- zinc-blende MgTe, temperature: 300: r2SCAN meta-GGA lattice thermal conductivity along the c axis at 300 K (BTE, r2SCAN) 18.10 W m⁻¹ K⁻¹
- CuMgHg2GaTe5 in C2221, temperature: 300: r²SCAN+rVV10 lattice thermal conductivity along the c axis at 300 K (BTE, r2SCAN) 0.94 W m⁻¹ K⁻¹
- GeSi$_{8}$C$_{9}$ in I$\bar{4}$m2, no. 119, temperature: 300: r2SCAN meta-GGA lattice thermal conductivity along the c axis at 300 K (BTE, r2SCAN) 217.73 W m⁻¹ K⁻¹
- Al$_{3}$Ga$_{5}$O$_{12}$ in Cm, no. 8, temperature: 300: r2SCAN meta-GGA lattice thermal conductivity along the c axis at 300 K (BTE, r2SCAN) 14.82 W m⁻¹ K⁻¹
- Cs$_{5}$GeSb$_{2}$As in Pnma, no. 62, temperature: 300: r2SCAN meta-GGA lattice thermal conductivity along the c axis at 300 K (BTE, r2SCAN) 0.21 W m⁻¹ K⁻¹
- LiBO$_{2}$ in I$\bar{4}$2d, no. 122, temperature: 300, grain: 20: r2SCAN meta-GGA lattice thermal conductivity along the c axis at 300 K (BTE, r2SCAN) 37.89 W m⁻¹ K⁻¹
- CdMgSb$_{2}$ in P2$_{1}$/c, no. 14, temperature: 300: r²SCAN+rVV10 lattice thermal conductivity along the c axis at 300 K (BTE, r2SCAN) 1.67 W m⁻¹ K⁻¹
- MoW$_{7}$Te$_{16}$ in P$\bar{6}$m2, no. 187, temperature: 300: r²SCAN+rVV10 lattice thermal conductivity along the c axis at 300 K (BTE, r2SCAN) 2.48 W m⁻¹ K⁻¹
- InF$_{3}$ in Cmcm, no. 63, temperature: 300: r2SCAN meta-GGA lattice thermal conductivity along the c axis at 300 K (BTE, r2SCAN) 2.56 W m⁻¹ K⁻¹
- PbGe$_{2}$Te$_{3}$ in P3m1, no. 156, temperature: 300: r²SCAN+rVV10 lattice thermal conductivity along the c axis at 300 K (BTE, r2SCAN) 0.74 W m⁻¹ K⁻¹
- SiTe$_{2}$ in I$\bar{4}$2d, no. 122, temperature: 300: r2SCAN meta-GGA lattice thermal conductivity along the c axis at 300 K (BTE, r2SCAN) 3.62 W m⁻¹ K⁻¹
- PbIn$_{3}$Ni$_{4}$Zr$_{4}$Li$_{3}$ in R3m, no. 160, temperature: 300: r2SCAN meta-GGA lattice thermal conductivity along the c axis at 300 K (BTE, r2SCAN) 6.03 W m⁻¹ K⁻¹
- UPb$_{2}$BaRb$_{2}$O$_{9}$ in P$\bar{3}$c1, no. 165, temperature: 300: r2SCAN meta-GGA lattice thermal conductivity along the c axis at 300 K (BTE, r2SCAN) 3.08 W m⁻¹ K⁻¹
- Cd2In6Sn2AsP9 in C2, temperature: 300: r²SCAN+rVV10 lattice thermal conductivity along the c axis at 300 K (BTE, r2SCAN) 22.38 W m⁻¹ K⁻¹
- PbHfO4 in Cmmm, temperature: 300, grain: 20: r2SCAN meta-GGA lattice thermal conductivity along the c axis at 300 K (BTE, r2SCAN) 28.53 W m⁻¹ K⁻¹
- In$_{2}$TlRbSe$_{4}$ in P4/nbm, no. 125, temperature: 300: r²SCAN+rVV10 lattice thermal conductivity along the c axis at 300 K (BTE, r2SCAN) 1.13 W m⁻¹ K⁻¹
- KInSiTe4 in I222, temperature: 300: r2SCAN meta-GGA lattice thermal conductivity along the c axis at 300 K (BTE, r2SCAN) 1.67 W m⁻¹ K⁻¹
- W$_{6}$MgO$_{12}$ in R$\bar{3}$, no. 148, temperature: 300, grain: 50: r2SCAN meta-GGA lattice thermal conductivity along the c axis at 300 K (BTE, r2SCAN) 12.56 W m⁻¹ K⁻¹, proportion of κ$_{lat}$ remaining with grain-boundary scattering in 50 nm grains at 300 K (r²SCAN meta-GGA) 31 %
- Ag3NbSe4 in P-43m, temperature: 300: r²SCAN+rVV10 lattice thermal conductivity along the c axis at 300 K (BTE, r2SCAN) 1.61 W m⁻¹ K⁻¹
- chalcopyrite BeSiN2 in I-42d, temperature: 300: r2SCAN meta-GGA lattice thermal conductivity along the c axis at 300 K (BTE, r2SCAN) 204.77 W m⁻¹ K⁻¹
- Al$_{3}$InSb$_{4}$ in I$\bar{4}$2m, no. 121, temperature: 300: r2SCAN meta-GGA lattice thermal conductivity along the c axis at 300 K (BTE, r2SCAN) 18.58 W m⁻¹ K⁻¹
- Sn$_{2}$K$_{4}$Sb$_{2}$BrCl in R3m, no. 160, temperature: 300: r²SCAN+rVV10 lattice thermal conductivity along the c axis at 300 K (BTE, r2SCAN) 0.85 W m⁻¹ K⁻¹
- TaLaCa$_{2}$O$_{6}$ in P$\bar{1}$, no. 2, temperature: 300: r2SCAN meta-GGA lattice thermal conductivity along the c axis at 300 K (BTE, r2SCAN) 2.52 W m⁻¹ K⁻¹
- Zn4Be3Si3O13 in P-43n, temperature: 300: r2SCAN meta-GGA lattice thermal conductivity along the c axis at 300 K (BTE, r2SCAN) 18.71 W m⁻¹ K⁻¹, r2SCAN-calculated κ$_{ph}$/CLTE at T = 300 K 4.89 MW/m
- Pd$_{3}$Rb$_{2}$Te$_{4}$ in Fmmm, no. 69, temperature: 300: r2SCAN meta-GGA lattice thermal conductivity along the c axis at 300 K (BTE, r2SCAN) 0.24 W m⁻¹ K⁻¹
- ZrAuTl in F-43m, temperature: 300: r2SCAN meta-GGA lattice thermal conductivity along the c axis at 300 K (BTE, r2SCAN) 8.94 W m⁻¹ K⁻¹
- NaSrLaZn3O6 in P212121, temperature: 300: r2SCAN meta-GGA lattice thermal conductivity along the c axis at 300 K (BTE, r2SCAN) 1.96 W m⁻¹ K⁻¹
- Hf$_{2}$CN$_{4}$ in P$\bar{3}$m1, no. 164, temperature: 300: r2SCAN meta-GGA lattice thermal conductivity along the c axis at 300 K (BTE, r2SCAN) 3.01 W m⁻¹ K⁻¹
- WBSe$_{3}$ in P$\bar{3}$m1, no. 164, temperature: 300: r²SCAN+rVV10 lattice thermal conductivity along the c axis at 300 K (BTE, r2SCAN) 0.99 W m⁻¹ K⁻¹
- CaAs$_{2}$O$_{6}$ in P$\bar{3}$1m, no. 162, temperature: 300: r2SCAN meta-GGA lattice thermal conductivity along the c axis at 300 K (BTE, r2SCAN) 7.77 W m⁻¹ K⁻¹
- half-Heusler TiNiPb in F-43m, temperature: 300: r2SCAN meta-GGA lattice thermal conductivity along the c axis at 300 K (BTE, r2SCAN) 18.76 W m⁻¹ K⁻¹
- W$_{2}$SiS$_{6}$ in P$\bar{3}$m1, no. 164, temperature: 300: r²SCAN+rVV10 lattice thermal conductivity along the c axis at 300 K (BTE, r2SCAN) 1.21 W m⁻¹ K⁻¹